Simulation summary

Q: What does DFT-r2SCAN give for LaZrNbO6 (#163)?
A: The C33 is 147.4 GPa, the C44 is 54.51 GPa, the Hill-averaged Poisson ratio is 0.324, the polycrystalline longitudinal sound velocity is 6.322 km s⁻¹, the transverse acoustic velocity vT in polycrystalline form is 3.224 km s⁻¹ and the θD from the mean sound velocity is 442.0 K.

Q: What does HISS give for TiIrCu4 (#216) (biaxially strained by +2.4% in the (001) plane)?
A: The V/N is 12.8 Å3/atom.

Task: estimate the N12 result for C7H7NO3S (#2).
Answer: effective mass of electrons 3.33 mₑ

Task: estimate the HISS result for C22H4F8O2 (#2) (under 4 GPa).
Answer: theoretical minimum direct band gap 2.708 eV